DFT results

Crystal; Symmetry; System; Functional; Remark; Hole effective mass (harmonic mean over directions) [m₀]
tetradymite-type Bi2Se2Te; -; +2.4% [0001] uniaxial strain; r2SCAN+D3(BJ); doubtful: two programs disagree under rev-vdW-DF2; 0.451
Sc2NbVO8; #38; -; GGA-PBEsol; doubtful; 2.171
SrLa2SnO6; #148; constrained to the CaLa2SnO6 lattice; r²SCAN; -; 1.101
Ca3SiN3; #148; constrained to the Sr3SiN3 lattice; r²SCAN; -; 0.773
hexagonal La2O3; #164; -2% [11-20] uniaxial strain; WC; -; 1.359
AcInOSe2; #129; constrained to the AcInOS2 lattice; r²SCAN; -; 0.510
C3H3BrN2O3; P21/m; -0.5% biaxial strain in the (001) plane; rVV10; doubtful; 2.853
Ca2Cu2ZnO2S2; I4/mmm; -; r²SCAN; -; 0.707